1. La4AgAu3 (Pm): SevenNet-l3i5 (machine-learned potential) K0 57 GPa
2. barium calcium tin phosphide BaCaSnP2 (Cmc2_1): DFT (r2SCAN) (remark: doubtful) harmonic mean of the directional hole effective masses 0.362 m0
3. vacancy-ordered double perovskite Cs2TeBr6 (Fm-3m), Cl substituting for Br, 1 in 24: SevenNet-0+D3(BJ) (machine-learned potential) energy of substitution -0.23 eV
4. barium calcium bismuth oxide Ba2CaBiO6 (R-3): vdW-DF2 density of states N(E) averaged over approximately EF ± 0.4 eV 0.899 states/eV per atom